DFT results

KNO2Zr2 [P63/mmc], no spin
functional: r²SCAN
shear modulus G: 81.2 GPa
Young modulus: 202 GPa

Hf4Ru5Si [P4/mmm]
functional: r²SCAN
shear modulus G: 101 GPa
Young modulus: 263 GPa

GaMgRh2 [Fm-3m]
functional: r²SCAN
shear modulus G: 93 GPa
Young modulus: 236 GPa

C3NbZr2 [Immm]
functional: r²SCAN
shear modulus G: 192 GPa
Young modulus: 461 GPa

Nd2O9Ti3 [Cm]
functional: r²SCAN
shear modulus G: 89 GPa
Young modulus: 231 GPa

Hf3InPd5 [P4/nmm]
functional: r²SCAN
shear modulus G: 45 GPa
Young modulus: 123 GPa

Ti3W2N6 [R-3m]
functional: r²SCAN
shear modulus G: 53 GPa
Young modulus: 139 GPa

K2W4O13 [P-3]
functional: r²SCAN+rVV10
shear modulus G: 56 GPa
Young modulus: 141 GPa

NiPd2Pt2 [I4/mmm]
functional: r²SCAN
shear modulus G: 83 GPa
Young modulus: 220 GPa

Au2Ti4N3 [P-3m1]
functional: r²SCAN
shear modulus G: 85 GPa
Young modulus: 224 GPa

AcAlCoLaO6 [P42/mmc]
functional: r²SCAN
shear modulus G: 134 GPa
Young modulus: 331 GPa

ScSbO3 [R3m]
functional: r²SCAN
shear modulus G: 36 GPa
Young modulus: 95 GPa

Mn3Rh4PdAgIn3 [P21]
functional: r²SCAN
shear modulus G: 61 GPa
Young modulus: 161 GPa

Li2Sn3O7 [P-1]
functional: r²SCAN+rVV10
shear modulus G: 49 GPa
Young modulus: 122 GPa

BaSi6ON8 [Imm2]
functional: r²SCAN
shear modulus G: 110 GPa
Young modulus: 274 GPa

Gd3O(CO3)3(OH) [C2]
functional: r²SCAN
shear modulus G: 41 GPa
Young modulus: 107 GPa